[rev-vdW-DF2 on r2SCAN+rVV10 geometries] one He atom on free-standing monolayer h-BN with a divacancy (remark: r2SCAN+rVV10 missed its lab check on the few such cases measured; partly strain, at r2SCAN+rVV10's lattice constant): permeation transition-state energy relative to the gas phase = 2.10 eV, permeation barrier from the physisorbed state = 2.12 eV
[r2SCAN+rVV10] single O2 molecule + free-standing graphene with an N-substituted divacancy (4 rim atoms replaced by N) (remark: r2SCAN+rVV10 missed its lab check on the few such cases measured; one such state, which may not be the lowest): ΔE_diss for dissociative adsorption, negative if exothermic from the free gas = -0.059 eV
[r2SCAN+rVV10] one N2 molecule on free-standing monolayer 1H-WS2 with two S vacancies, one in each face and as close as they can be (remark: r2SCAN+rVV10 missed its lab check on the few such cases measured; one such state, which may not be the lowest): ΔE_diss for dissociative adsorption, negative if exothermic from the free gas = -2.50 eV
[HSE06-D3(BJ) on r2SCAN+rVV10 geometries] single Ne atom on free-standing single-layer 1H-MoSe2 with a monovacancy in the upper Se plane (remark: r2SCAN+rVV10 missed its lab check on the few such cases measured; bonds of the sheet break open; new bonds form within the sheet; partly strain, at r2SCAN+rVV10's lattice constant): permeation transition-state energy relative to the gas phase = 5.88 eV, barrier to pass through the sheet from the upper-side physisorption well = 5.94 eV, energy barrier from the in-pore well to the highest point of the permeation path = 4.04 eV